Within vdW-DF-cx, ordered Mg$_{0.5}$Cd$_{0.25}$Zn$_{0.25}$Se in Cm is found to have an electron effective mass of 0.13 m_e.
Measurements on unstrained ZnO (hexagonal, P63mc) find an electron mass of 0.27 m_e (300 K). B1 zinc monoxide (-1.5% strain along [111], no Poisson relaxation) was studied in r2SCAN, where its electron effective mass equals 0.22 m_e.